Within LAK on r2SCAN geometries, an In atom (bonded to 5 O and 1 H; to 6 O without the defect; 2.40 Å from the defect) at interstitial H (charge -1; as H on metal; nearest metals In at 2.1 Å, In at 2.2 Å, In at 2.4 Å, In at 2.5 Å and In at 3.2 Å) in amorphous In₂O₃ (a-In₂O₃) (remark: such values missed their lab check, which had only other elements; a learned potential made the glass; usually not the lowest form at this charge; includes a lasting rearrangement of the glass) is found to have a ¹¹⁵In NMR quadrupolar coupling parameter C_Q of 144 MHz.
Within HSE06 on r2SCAN geometries, an In atom (bonded to 7 O; 2.95 Å from the defect) at interstitial H (charge -1; as H on metal; nearest metals Zn at 1.6 Å, In at 1.9 Å, Ga at 2.8 Å, In at 2.9 Å and Ga at 3.0 Å) in amorphous mixed oxide of indium, gallium and zinc in the atomic proportions 4:1:1 (remark: such values missed their lab check, which had only other elements; a learned potential made the glass; usually not the lowest form at this charge; includes a lasting rearrangement of the glass) is found to have a ¹¹⁵In NMR quadrupolar coupling parameter C_Q of 249 MHz.